Computed values

TiRu2Al in P4/mmm, no. 123 / DFT-r2SCAN / formation enthalpy: -0.8 eV atom⁻¹
ZnSnN2 in P-6m2 / DFT (LDA) / formation enthalpy: 0.3 eV atom⁻¹
Lu2PCl2Br in P2/m, no. 10 / PET-OMat-S+D3(BJ) (machine-learned potential) / formation enthalpy: -1.7 eV atom⁻¹
rhombohedral Cr2S3 / DFT-r2SCAN (remark: not the ground state; doubtful: it includes the strain energy of another functional's geometry) / formation enthalpy: -1.0 eV atom⁻¹; vs lab value: Cr2S3 (phase not stated): formation enthalpy = -432.3 kJ/mol, or -0.8961 eV/atom (298.15 K)
cubic perovskite BaTiO3 / DFT-PBE / formation enthalpy: -3.1 eV atom⁻¹; vs lab value: BaTiO3 (tetragonal, P4mm): formation enthalpy = -1641 kJ/mol
TaWO4 in P-6m2 / rVV10 / formation enthalpy: -2.2 eV atom⁻¹
ScHfMo2Ga2 in Amm2, no. 38 / DFT-PBEsol / formation enthalpy: -0.3 eV atom⁻¹
ordered In0.625Al0.375P in R3m, no. 160, R3m atomic arrangement with 25% mixed pairs / DFT-PBEsol / formation enthalpy: -0.3 eV atom⁻¹